First-principles data

When CdSiAs2 (I-42d) (on the lattice of ZnSiAs2) is calculated with HSE06@PBE, the calculated smallest direct gap is 1.916 eV. Measurements on unstrained CdSiAs2 (I-42d) find a band gap of 1.6 eV.
We ran WC on tetragonal Si2 Sn1 (I-4m2, #119) (cell parameters taken from GeSi2) and found that its N(E) within ~0.2 eV of E_F is 0.041 states/eV per atom.
We ran DFT-PBE on CuIr (P4/mmm) and found that its softest optical mode frequency at q = 0 (negative if unstable) is 155.3 cm^-1.
When cubic Cl6 In1 K1 Na1 Rb1 (F-43m, #216) is calculated with DFT-PBEsol, the electron effective mass m* is 0.42 m0.
When an isolated sheet of Ba2 Ge1 Se4 Sn1 (cell parameters taken from Ba2SnGeS4) is calculated with DFT (LDA) (remark: doubtful), the CBM depth below vacuum is 2.93 eV.
We ran DFT-r2SCAN on orthorhombic Nb1 W7 (Cmmm, #65) and found that its volume is 16.1 Å^3/atom.
We ran DFT (LDA) on Ga2MnGeTe5 (P3m1) and found that its total magnetic moment per atom is 0.38 μB per atom.
When hexagonal Co6 Ta1 W1 (P-6m2, #187) is calculated with MACE-MPA-0 (machine-learned potential), the ΔH_f is -0.14 eV per atom.
We ran r²SCAN+rVV10 on trigonal S2 Se1 Sn2 Te1 (P3m1, #156) (cell parameters taken from Mo2S2SeTe) and found that its softest optical mode frequency at q = 0 (negative if unstable) is 15.17 cm^-1.
When hexagonal Co3 Ge1 Pd3 Si2 (P-6, #174) (magnetic ordering: ferromagnetic) is calculated with DFT-PBEsol, the calculated energy band gap is 0.00 eV.
When orthorhombic Bi1 Cl2 N2 Sb1 (Cmmm, #65) is calculated with DFT-PBE, the unit-cell parameter a is 7.286 Å, the lattice parameter b is 10.21 Å, the c lattice constant is 3.262 Å, the ρ_calc is 5.878 g/cm3, the mean nearest-neighbour distance is 2.354 Å and the smallest first-neighbour distance of nitrogen is 2.105 Å.
We ran PBE+D3(BJ) on tetragonal O2 Sn1 Zn1 (P4mm, #99) and found that its volume is 16.8 Å^3/atom.